Relaxed structures from a DFT study of RhCl adsorbed on Al/Rh-terminated RhAl(110) precovered with 4.9 I per nm²

They can include metastable forms and reference structures, such as a clean host or a free molecule. Learned potentials proposed many of the starting structures, and made any amorphous part.

A slab (Al32ClI5Rh33), relaxed in rev-vdW-DF2 with the first 32 atoms held:
71
Lattice="10.3569 0 0 -3.4523 9.7646 0 0 0 22.5" pbc="T T F"
Rh 0.863 1.221 6
Al 3.452 1.221 6
Rh 6.042 1.221 6
Al 8.631 1.221 6
Al 0 3.662 6
Rh 2.589 3.662 6
Al 5.178 3.662 6
Rh 7.768 3.662 6
Rh -0.863 6.103 6
Al 1.726 6.103 6
Rh 4.315 6.103 6
Al 6.905 6.103 6
Al -1.726 8.544 6
Rh 0.863 8.544 6
Al 3.452 8.544 6
Rh 6.042 8.544 6
Al 0 0 8.114
Rh 2.589 0 8.114
Al 5.178 0 8.114
Rh 7.768 0 8.114
Rh -0.863 2.441 8.114
Al 1.726 2.441 8.114
Rh 4.315 2.441 8.114
Al 6.905 2.441 8.114
Al -1.726 4.882 8.114
Rh 0.863 4.882 8.114
Al 3.452 4.882 8.114
Rh 6.042 4.882 8.114
Rh -2.589 7.324 8.114
Al 0 7.324 8.114
Rh 2.589 7.324 8.114
Al 5.179 7.324 8.114
Rh 0.865 1.222 10.191
Al 3.464 1.222 10.21
Rh 6.065 1.208 10.188
Al 0.005 3.671 10.216
Rh 2.602 3.661 10.202
Al 5.175 3.65 10.237
Rh 7.765 3.67 10.187
Rh -0.872 6.109 10.22
Al 1.718 6.091 10.231
Rh 4.316 6.099 10.214
Rh 0.86 8.535 10.182
Rh 6.05 8.54 10.222
Al 8.638 1.213 10.254
Al 6.904 6.107 10.278
Al -1.73 8.533 10.261
Al 3.467 8.537 10.261
Rh 2.682 0.013 12.223
Rh 4.362 2.359 12.25
Rh -0.798 2.474 12.234
Rh 0.896 4.824 12.247
Rh 2.594 7.244 12.245
Rh 7.75 0.036 12.337
Rh 6.074 4.771 12.273
Al 1.772 9.708 12.334
Al 0.07 0.077 12.367
Al 1.752 2.448 12.374
Al 6.944 2.423 12.361
Al 8.599 4.888 12.397
Rh -2.53 7.294 12.356
Al 0.004 7.337 12.428
Al 5.136 7.259 12.405
Al 3.451 4.852 12.462
Rh 6.108 8.558 14.127
I 2.992 1.313 14.645
I -0.448 3.843 14.638
I 5.022 4.801 14.798
Cl -2.39 7.338 14.821
I 1.496 7.291 14.766
I 7.703 0.352 15.078

A slab (Al32ClI5Rh33), relaxed in rev-vdW-DF2 with the first 32 atoms held:
71
Lattice="10.3569 0 0 -3.4523 9.7646 0 0 0 22.5" pbc="T T F"
Rh 0.863 1.221 6
Al 3.452 1.221 6
Rh 6.042 1.221 6
Al 8.631 1.221 6
Al 0 3.662 6
Rh 2.589 3.662 6
Al 5.178 3.662 6
Rh 7.768 3.662 6
Rh -0.863 6.103 6
Al 1.726 6.103 6
Rh 4.315 6.103 6
Al 6.905 6.103 6
Al -1.726 8.544 6
Rh 0.863 8.544 6
Al 3.452 8.544 6
Rh 6.042 8.544 6
Al 0 0 8.114
Rh 2.589 0 8.114
Al 5.178 0 8.114
Rh 7.768 0 8.114
Rh -0.863 2.441 8.114
Al 1.726 2.441 8.114
Rh 4.315 2.441 8.114
Al 6.905 2.441 8.114
Al -1.726 4.882 8.114
Rh 0.863 4.882 8.114
Al 3.452 4.882 8.114
Rh 6.042 4.882 8.114
Rh -2.589 7.324 8.114
Al 0 7.324 8.114
Rh 2.589 7.324 8.114
Al 5.179 7.324 8.114
Rh 0.865 1.219 10.185
Al 3.454 1.229 10.214
Rh 6.043 1.222 10.208
Al 8.63 1.211 10.22
Rh 2.571 3.67 10.203
Al 5.171 3.653 10.237
Rh 7.76 3.662 10.209
Rh -0.863 6.103 10.22
Rh 4.314 6.102 10.176
Rh 0.871 8.543 10.207
Rh 6.055 8.539 10.2
Al 3.46 8.556 10.235
Al -0.008 3.671 10.255
Al 1.722 6.104 10.271
Al 6.908 6.102 10.271
Al -1.72 8.531 10.254
Rh 2.648 0.035 12.228
Rh 9.437 2.403 12.231
Rh 7.788 0.029 12.261
Rh 4.292 2.411 12.252
Rh 0.89 4.852 12.348
Rh 5.924 4.883 12.279
Rh 2.704 7.329 12.272
Rh 7.728 7.356 12.337
Al 5.203 0.008 12.416
Al 6.876 2.443 12.432
Al 1.666 2.456 12.361
Al 8.579 4.808 12.382
Al 3.423 4.885 12.37
Al 5.2 7.318 12.355
Al 0.069 7.386 12.386
Al -3.383 9.751 12.355
Rh -0.921 6.142 14.124
I 9.218 1.024 14.624
I 2.949 1.349 14.625
I 6.255 3.858 14.795
Cl 7.663 7.497 14.815
I 2.488 8.435 14.771
I 1.003 4.692 15.084

A slab (Al32ClI5Rh33), relaxed in rev-vdW-DF2 with the first 32 atoms held:
71
Lattice="10.3569 0 0 -3.4523 9.7646 0 0 0 22.5" pbc="T T F"
Rh 0.863 1.221 6
Al 3.452 1.221 6
Rh 6.042 1.221 6
Al 8.631 1.221 6
Al 0 3.662 6
Rh 2.589 3.662 6
Al 5.178 3.662 6
Rh 7.768 3.662 6
Rh -0.863 6.103 6
Al 1.726 6.103 6
Rh 4.315 6.103 6
Al 6.905 6.103 6
Al -1.726 8.544 6
Rh 0.863 8.544 6
Al 3.452 8.544 6
Rh 6.042 8.544 6
Al 0 0 8.114
Rh 2.589 0 8.114
Al 5.178 0 8.114
Rh 7.768 0 8.114
Rh -0.863 2.441 8.114
Al 1.726 2.441 8.114
Rh 4.315 2.441 8.114
Al 6.905 2.441 8.114
Al -1.726 4.882 8.114
Rh 0.863 4.882 8.114
Al 3.452 4.882 8.114
Rh 6.042 4.882 8.114
Rh -2.589 7.324 8.114
Al 0 7.324 8.114
Rh 2.589 7.324 8.114
Al 5.179 7.324 8.114
Rh 0.857 1.237 10.234
Al 3.455 1.225 10.24
Rh 6.059 1.205 10.179
Rh 2.593 3.656 10.198
Al 5.19 3.658 10.217
Rh 7.781 3.655 10.187
Rh -0.867 6.116 10.2
Al 1.721 6.1 10.226
Rh 4.317 6.095 10.183
Rh 0.858 8.541 10.196
Al 3.449 8.532 10.246
Rh 6.041 8.542 10.213
Al 8.642 1.216 10.274
Al 0.005 3.668 10.261
Al 6.91 6.098 10.251
Al -1.726 8.555 10.261
Rh 4.408 2.44 12.243
Al 6.948 2.408 12.341
Rh -0.857 2.475 12.33
Rh 6.06 4.828 12.26
Rh 0.931 4.886 12.266
Rh -2.555 7.294 12.316
Rh 2.614 7.251 12.259
Rh 4.27 9.726 12.318
Al 6.897 9.747 12.349
Rh -0.766 9.759 12.267
Al 1.75 2.463 12.449
Al -1.716 4.89 12.355
Al 3.472 4.86 12.362
Al -0.019 7.344 12.415
Al 5.185 7.275 12.351
Al 1.742 9.746 12.354
Cl 2.05 1.208 14.535
Rh 10.129 0.478 14.717
I 4.931 3.829 14.656
I 1.387 6.369 14.671
I 7.521 7.741 14.985
I 4.227 9.41 15.027
I -1.038 2.999 15.055

A slab (Al32ClI5Rh33), relaxed in rev-vdW-DF2 with the first 32 atoms held:
71
Lattice="10.3569 0 0 -3.4523 9.7646 0 0 0 22.5" pbc="T T F"
Rh 0.863 1.221 6
Al 3.452 1.221 6
Rh 6.042 1.221 6
Al 8.631 1.221 6
Al 0 3.662 6
Rh 2.589 3.662 6
Al 5.178 3.662 6
Rh 7.768 3.662 6
Rh -0.863 6.103 6
Al 1.726 6.103 6
Rh 4.315 6.103 6
Al 6.905 6.103 6
Al -1.726 8.544 6
Rh 0.863 8.544 6
Al 3.452 8.544 6
Rh 6.042 8.544 6
Al 0 0 8.114
Rh 2.589 0 8.114
Al 5.178 0 8.114
Rh 7.768 0 8.114
Rh -0.863 2.441 8.114
Al 1.726 2.441 8.114
Rh 4.315 2.441 8.114
Al 6.905 2.441 8.114
Al -1.726 4.882 8.114
Rh 0.863 4.882 8.114
Al 3.452 4.882 8.114
Rh 6.042 4.882 8.114
Rh -2.589 7.324 8.114
Al 0 7.324 8.114
Rh 2.589 7.324 8.114
Al 5.179 7.324 8.114
Rh 0.863 1.229 10.186
Al 3.457 1.231 10.218
Rh 6.054 1.218 10.207
Al 8.627 1.21 10.236
Al 5.17 3.648 10.233
Rh 2.58 3.669 10.224
Rh 7.768 3.657 10.212
Rh -0.854 6.098 10.223
Rh 4.314 6.092 10.181
Rh 0.865 8.546 10.192
Al 3.465 8.544 10.21
Rh 6.061 8.534 10.182
Al -0.001 3.664 10.278
Al 1.725 6.093 10.259
Al 6.921 6.099 10.258
Al -1.72 8.534 10.253
Rh 2.653 0.032 12.235
Rh 6.055 4.807 12.243
Rh 2.685 7.331 12.222
Rh 9.526 2.327 12.272
Rh 4.34 2.387 12.254
Al 5.219 7.265 12.332
Rh 7.737 7.365 12.325
Rh 4.368 9.678 12.251
Al -3.41 9.751 12.349
Al 5.205 0.004 12.373
Al 1.696 2.452 12.408
Al 8.612 4.805 12.406
Rh 0.919 4.862 12.363
Al 3.464 4.892 12.446
Al 0.082 7.389 12.367
Al 6.898 2.412 12.456
Rh -0.906 6.196 14.129
I 3.035 1.327 14.648
I 2.986 8.636 14.639
I 8.419 2.286 14.783
I 5.071 4.884 14.782
Cl -2.649 7.58 14.821
I 1.106 4.897 15.092

A slab (Al32ClI5Rh33), relaxed in rev-vdW-DF2 with the first 32 atoms held:
71
Lattice="10.3569 0 0 -3.4523 9.7646 0 0 0 22.5" pbc="T T F"
Rh 0.863 1.221 6
Al 3.452 1.221 6
Rh 6.042 1.221 6
Al 8.631 1.221 6
Al 0 3.662 6
Rh 2.589 3.662 6
Al 5.178 3.662 6
Rh 7.768 3.662 6
Rh -0.863 6.103 6
Al 1.726 6.103 6
Rh 4.315 6.103 6
Al 6.905 6.103 6
Al -1.726 8.544 6
Rh 0.863 8.544 6
Al 3.452 8.544 6
Rh 6.042 8.544 6
Al 0 0 8.114
Rh 2.589 0 8.114
Al 5.178 0 8.114
Rh 7.768 0 8.114
Rh -0.863 2.441 8.114
Al 1.726 2.441 8.114
Rh 4.315 2.441 8.114
Al 6.905 2.441 8.114
Al -1.726 4.882 8.114
Rh 0.863 4.882 8.114
Al 3.452 4.882 8.114
Rh 6.042 4.882 8.114
Rh -2.589 7.324 8.114
Al 0 7.324 8.114
Rh 2.589 7.324 8.114
Al 5.179 7.324 8.114
Rh 0.86 1.234 10.23
Rh 6.045 1.212 10.184
Rh 2.592 3.65 10.206
Al 5.179 3.658 10.226
Rh 7.768 3.663 10.19
Rh -0.865 6.107 10.179
Al 1.729 6.097 10.215
Rh 4.319 6.105 10.188
Rh 0.866 8.545 10.181
Al 3.451 8.535 10.241
Rh 6.045 8.544 10.215
Al -1.73 8.552 10.231
Al 3.443 1.224 10.283
Al 8.631 1.223 10.256
Al 0.006 3.659 10.261
Al 6.91 6.105 10.256
Rh 0.919 4.888 12.245
Rh 4.388 2.453 12.282
Rh 9.463 2.472 12.294
Rh 6.053 4.835 12.264
Al 3.456 4.879 12.344
Rh -2.535 7.337 12.285
Al 0.022 7.303 12.325
Rh 2.6 7.275 12.251
Rh -0.844 9.695 12.277
Rh 4.241 9.752 12.282
Al 5.152 0.002 12.379
Al 10.331 0.038 12.35
Al 6.926 2.413 12.382
Al -1.728 4.911 12.364
Al 5.218 7.286 12.389
Al 1.749 2.426 12.631
I 4.904 3.962 14.647
Rh -0.105 0.793 14.696
I 1.402 6.307 14.659
I -1.901 8.496 14.731
I 4.692 9.016 14.894
Cl 1.778 2.255 14.959
I 8.714 2.925 15.019
